Computed values

## amorphous indium-gallium oxide (1:5 In:Ga), O atom (bonded to 3 Ga at 1.82 to 2.12 Å), sample 3, generated by quenching, no defect introduced
r2SCAN with semicore states results
remark: such values missed their lab check; a learned potential made the glass; the sign means little, as η is near 1
C_Q(¹⁷O): 5.28 MHz

## interstitial Y in amorphous Ru80P20, relaxed from the largest voids, site-averaged
PBEsol on r2SCAN geometries results
remark: the same calculation in r2SCAN missed its lab check; a learned potential made the glass; some hops end in hardly any well; single hops understate the barrier to diffusion
lowest single-hop migration barrier: 2.00 eV

## o-Hf0.5Zr0.5O2(100) on a-SiO2, added F atom (bonded to 1 Si at 1.68 Å, 1 Hf at 2.35 Å and 1 Zr at 2.37 Å; 0.2 Å into the orthorhombic Hf0.5Zr0.5O2 from the interface) at an O vacancy with added 2 F (charge +2; 0.3 Å into the orthorhombic Hf0.5Zr0.5O2 from the interface) in a stack
PBEsol ΔSCF on HSE06 geometries results
remark: atoms' shifts narrowly missed their lab check; one small model of the interface; the alloy is an ordered stand-in; the defect has rebonded away from its first site
core-level F 1s binding energy (from the valence band maximum of orthorhombic Hf0.5Zr0.5O2, calibrated to one measured line): 686.21 eV

## Zn interstitial in a-SiBCN with 8% H, charge: 0, configurational average over supercells
DD-PBE0 on r2SCAN geometries results
remark: not checked against measurements; the glass is a bond-switching model; the guest binds to a flaw of the glass in some cells
Em for migration 10 Å away from the lowest-energy site: 3.36 eV

## sublimation Ca2(iPr-guan)4(s) → Ca2(iPr-guan)4(g), hypothetical molecular crystal, P-1, primitive cell containing 2 f.u., structure prototype: the Sr analog
rev-vdW-DF2 results
remark: this method missed its lab check on differences between like compounds; this functional's sublimation energies depend on the pseudopotentials
static sublimation energy without vibrational contributions: 191.9 kJ mol⁻¹
estimated sublimation enthalpy ΔH_sub at 298 K (static ΔE_sub − 2RT): 186.9 kJ mol⁻¹
cohesive energy of the crystal relative to unrelaxed molecules: 210.8 kJ mol⁻¹
negative of the monomer deformation energy in the crystal (−E_def): -18.9 kJ mol⁻¹

## hydroxylated wurtzite ZnO(10-10), with 3.0 terminal OH, 3.0 bridging OH and 3.0 H2O per nm² of surface, Cl atom (in AlCl2; bonded to Al; one of 2 alike) of the adsorbed product of the step O-H* + AlCl3 → O-AlCl2* + HCl, areal coverage of 0.75 per square nanometer
r2SCAN ΔSCF on r2SCAN+rVV10 geometries results
remark: its lab check passed, but had no case like this; the product may have lower forms
Cl 2p3/2 BE (vs. E_vac of the adsorbate-free surface, one-point calibration to experiment): 203.63 eV

## C on O's site with added F near the interface of amorphous HfO2 on amorphous InGaZnO4, 0.9 Å into the amorphous InGaZnO4 from interface 1
TASK results
remark: one site in one model; the glass itself may hold the carrier; includes a wider rearrangement of the stack; an unsure charge correction; the same calculation in HSE06 missed its lab check
thermodynamic transition level ε(+5/+3) relative to the valence band maximum of amorphous InGaZnO4: 2.45 eV

## Si-N cleavage reaction in silicon nitride wet etching by aqueous OH⁻ (model cluster SiF3-NHSiH3), 2 additional explicit waters, etchant concentration 1 mol/L, associative mechanism, alternative to the lowest-energy path located
ωB97M-V/SMD//B3LYP-D4 results
remark: this method missed its lab check; ωB97M-V's Si-N barriers are far below those from measured etch rates
free energy of activation ΔG_act (25 °C, max. rise from reactants or any prior minimum): 69.5 kJ mol⁻¹